Formula & Space group & Method & L* value & CIELAB red-green coordinate a* & CIELAB yellow-blue coordinate b* & Chroma C* \\
\hline
WRe3Be8 & #156 & r2SCAN & 80 & -2 & 5 & 6 \\